HISS run on rutile (TiO2), Al(Ti) defect, net magnetization 1 μB (q = 0), 0 μB (q = -1) (remark: depends on the cell's size; such values missed their lab check) finished: vertical emission energy if radiative (electron capture at charge 0) = 1.64 eV
DD-r2SCAN run on Si, O(Si) defect, net magnetization 0 μB (q = 0), 1 μB (q = -1) (remark: it has rearranged away from the named sites; such values missed their lab check) finished: vertical emission energy if radiative (electron capture at charge 0) = 0.20 eV, vertical photoionization energy (electron release from charge -1) = 0.47 eV, vertical emission energy if radiative (hole capture at charge -1) = 0.68 eV, vertical photoionization energy (hole release from charge 0) = 0.95 eV
HSE06 run on HfZrO4 (space group Pc), Ta on Hf's site next to interstitial H, net spin 1 μB at charge -1 and 0 μB at charge -2, in a metastable form at charge -2 (remark: a lower electronic state was found; the host also self-traps holes; such energies were too low in their lab check) finished: vertical emission energy if radiative (hole capture at charge -2) = 3.88 eV
DD-r2SCAN run on wurtzite GaN (space group P63mc), Ca on Ga's site next to Cd on Ga's site, net spin 0 μB at charge 0 and 1 μB at charge -1 (remark: the spin is unsure; may be a broken-symmetry spin state; such values missed their lab check) finished: vertical emission energy if radiative (electron capture at charge 0) = 2.35 eV, vertical photoionization energy (hole release from charge 0) = 1.35 eV
HISS run on monoclinic HfO2, (V(Hf)–V(O)) defect complex, 3-coordinate O site, mean O–Hf bond length 2.08 Å, spin-only moments 0 μB (charge -2) and 1 μB (charge -3), charge -2 in a higher-lying local minimum (remark: the host also self-traps holes; such values missed their lab check) finished: vertical emission energy if radiative (hole capture at charge -3) = 4.30 eV
HISS run on alpha-Al2O3 (space group R-3c, No. 167), Na(Al) defect, net magnetization 3 μB (q = +1), 2 μB (q = 0) (remark: the spin is unsure; such values missed their lab check) finished: vertical emission energy if radiative (electron capture at charge +1) = 6.58 eV, vertical photoionization energy (hole release from charge +1) = 2.87 eV
DD-r2SCAN run on wurtzite AlN (space group P63mc), vanadium (V, which isn't a vacancy) on Al's site, net spin 0 μB at charge +2 and 1 μB at charge +1 (remark: such values missed their lab check) finished: vertical emission energy if radiative (electron capture at charge +2) = 4.16 eV, vertical photoionization energy (electron release from charge +1) = 5.83 eV, vertical emission energy if radiative (hole capture at charge +1) = 0.82 eV, vertical photoionization energy (hole release from charge +2) = 2.49 eV
HISS run on C (space group Fd-3m), Tc on C's site, net spin 1 μB at charge 0 and 0 μB at charge -1 (remark: such values missed their lab check) finished: vertical emission energy if radiative (electron capture at charge 0) = 2.54 eV, vertical photoionization energy (electron release from charge -1) = 2.59 eV, vertical emission energy if radiative (hole capture at charge -1) = 3.43 eV, vertical photoionization energy (hole release from charge 0) = 3.48 eV
HISS run on zinc blende Si0.5Ge0.5, (H(i)–O(i)) defect complex, alloy with ordered site occupancy, spin-only moment 1 μ_B at charge state 0, 0 μ_B at charge state -1 (remark: one charge is never the lowest (negative U); such values missed their lab check) finished: vertical emission energy if radiative (electron capture at charge 0) = 0.11 eV, vertical photoionization energy (electron release from charge -1) = 1.10 eV, vertical emission energy if radiative (hole capture at charge -1) = 0.25 eV, vertical photoionization energy (hole release from charge 0) = 1.24 eV
DD-r2SCAN run on beta-Ga2O3 (space group C2/m), N on O's site next to a vacancy of O, on the O site with 4 Ga neighbours at a mean 2.01 Å and the O site with 4 Ga neighbours at a mean 2.01 Å, net spin 1 μB at charge +2 and 0 μB at charge +1, in a metastable form at charge +2 (remark: the host also self-traps holes; such values missed their lab check) finished: vertical emission energy if radiative (hole capture at charge +1) = 0.35 eV, vertical photoionization energy (hole release from charge +2) = 3.56 eV
DD-r2SCAN run on zinc blende ZnS (space group F-43m, No. 216), H(i) defect, net magnetization 1 μB (q = 0), 0 μB (q = -1) (remark: one charge is never the lowest (negative U); such values missed their lab check) finished: vertical emission energy if radiative (electron capture at charge 0) = 0.93 eV, vertical photoionization energy (electron release from charge -1) = 2.97 eV, vertical emission energy if radiative (hole capture at charge -1) = 0.96 eV, vertical photoionization energy (hole release from charge 0) = 3.00 eV
HSE06 run on 4H-SiC, (B(C)–Mg(Si)) defect complex, on the quasi-cubic site of C and the quasi-cubic site of Si, net spin 1 μB at charge +2 and 2 μB at charge +1 (remark: it has rearranged away from the named sites; one charge is never the lowest (negative U); the same atoms are lower as another defect; such energies were too low in their lab check) finished: vertical emission energy if radiative (electron capture at charge +2) = 1.15 eV, vertical photoionization energy (electron release from charge +1) = 2.07 eV, vertical emission energy if radiative (hole capture at charge +1) = 1.08 eV, vertical photoionization energy (hole release from charge +2) = 1.99 eV
DD-r2SCAN run on bixbyite In2O3 (space group Ia-3, No. 206), Ag(In) defect, 6-coordinate In site, mean In–O bond length 2.19 Å, spin-only moments 1 μB (charge +1) and 0 μB (charge 0), charge +1 in a higher-lying local minimum (remark: the host also self-traps holes; such values missed their lab check) finished: vertical emission energy if radiative (hole capture at charge 0) = 0.41 eV, vertical photoionization energy (hole release from charge +1) = 1.92 eV
r2SCAN run on GaAs, (Te(As)–V(Ga)) defect complex, net magnetization 2 μB (q = 0), 1 μB (q = -1) (remark: depends on the cell's size; such energies were too low in their lab check) finished: vertical emission energy if radiative (electron capture at charge 0) = 0.67 eV, vertical photoionization energy (electron release from charge -1) = 0.84 eV, vertical emission energy if radiative (hole capture at charge -1) = 0.12 eV, vertical photoionization energy (hole release from charge 0) = 0.29 eV
HSE06 run on cubic Y2O3, N(O) defect, net magnetization 2 μB (q = +3), 1 μB (q = +2) (remark: it has rearranged away from the named sites; one charge is never the lowest (negative U); such energies were too low in their lab check) finished: vertical emission energy if radiative (electron capture at charge +3) = 3.14 eV
HSE06 run on rutile GeO2 (space group P42/mnm), Cr on Ge's site, net spin 1 μB at charge +1 and 2 μB at charge 0 (remark: such energies were too low in their lab check) finished: vertical emission energy if radiative (electron capture at charge +1) = 2.78 eV, vertical photoionization energy (hole release from charge +1) = 0.99 eV
r2SCAN run on α-quartz SiO2 (space group P3221), C on O's site next to P on Si's site, net spin 1 μB at charge +2 and 2 μB at charge +1, in a metastable form at charge +1 (remark: one charge is never the lowest (negative U); it has rearranged away from the named sites; a lower electronic state was found; the pair isn't bound at some charges; such energies were too low in their lab check) finished: vertical emission energy if radiative (electron capture at charge +2) = 1.28 eV, vertical photoionization energy (electron release from charge +1) = 5.98 eV, vertical emission energy if radiative (hole capture at charge +1) = 0.63 eV, vertical photoionization energy (hole release from charge +2) = 5.32 eV
r2SCAN run on MgO, Ag(Mg) defect, net magnetization 2 μB (q = +1), 1 μB (q = 0) (remark: such energies were too low in their lab check) finished: vertical emission energy if radiative (electron capture at charge +1) = 3.44 eV, vertical photoionization energy (electron release from charge 0) = 5.52 eV, vertical emission energy if radiative (hole capture at charge 0) = 0.18 eV, vertical photoionization energy (hole release from charge +1) = 2.25 eV